First-principles data

r2SCAN run on Ru in Fm-3m, in shear on (110) along [1-10], other stresses relaxed finished: lowest phonon frequency (over a small supercell's wavevectors without the translations, negative if imaginary, at 7% shear strain) = 2.83 THz, lowest phonon frequency (over a small supercell's wavevectors without the translations, negative if imaginary, at 10.5% shear strain) = 1.14 THz
r2SCAN run on cubic scandium sesquioxide, defect pair of Sc-site Al and a missing Sc atom (Al_Sc–v_Sc), charge 0, C1 symmetry, local vibrational mode: the 2nd highest of 2 found about its light atoms, mostly of atoms other than the defect's Al and O (remark: its lab check passed, but had no case like this; may lie within the host's longitudinal optical band) finished: harmonic wavenumber = 725 cm-1, harmonic wavenumber (¹⁸O in place of ¹⁶O at an O 1.81 Å from the defect's Al) = 715 cm-1
rev-vdW-DF2//r2SCAN+rVV10 run on (110)-oriented ZnF2 surface, reaction Zn(CF3COO)* + F* → Zn vacancy + ZnF(CF3COO)(g) at a top Zn atom (originally bonded to 5 F), 1.65 nm² cell (remark: not checked against measurements) finished: desorption energy of the etch product = 3.57 eV
CCSD(T) with measured sublimation enthalpies run on the reaction Ir(CH2CHCHCH2)Cp(g) + 2/11 (CH3)3CNH2(g) → Ir(s) + CpH(g) + 25/22 CH2CHCHCH2(g) + 2/11 HCN(g) finished: reaction enthalpy at 298 K = 0.59 eV